Simulation summary

KTaOBr4 [C2]; DFT-r2SCAN; net spin moment 0.00 μB per atom
Hf2Ga3 [I4/mmm]; DFT-r2SCAN; rms Fermi velocity 5.19 10⁵ m/s; plasma energy along the a direction 6.08 eV; intraband plasma frequency for b-axis polarisation 6.08 eV; ħω_p,c 2.97 eV
Ca4Cu3Ga [Pmm2]; r²SCAN+rVV10; spin polarization P of the electric current (P < 0 for minority spin) 0.00 %; rms Fermi velocity 4.63 10⁵ m/s; ħω_p (minimum over directions) 2.92 eV; resistivity scaling figure of merit ρ_0 × λ 17.3 10⁻¹⁶ Ω m²; ρλ along the best axis 12.8 10⁻¹⁶ Ω m²; ρ × λ (worst-case axis) 27.6 10⁻¹⁶ Ω m²
Pd3Pt2 [I4/mmm], (105) surface; DFT-r2SCAN; E_vac − E_F 5.38 eV
MgIn2O4 [Imma]; DFT-r2SCAN; formation energy -2.15 eV per atom
Fe12As5 [R32], (01-15) surface; r²SCAN+rVV10; E_surf 1.44 J/m²
Ba2IrZn [R3m]; r²SCAN+rVV10; net spin moment 0.00 μB per atom
Bi2NiMnO6 [C2/c], temperature: 300; Boltzmann equation in the hybrid HSE06 (remark: without scattering by spins); average κ_L at 300 K (HSE06, BTE) 2.34 W m⁻¹ K⁻¹; HSE06 Boltzmann-transport lattice thermal conductivity κ_l along the poorest-conducting direction at 300 K 2.28 W m⁻¹ K⁻¹; max/min LTC anisotropy at 300 K (DFT-HSE06 + BTE) 1.04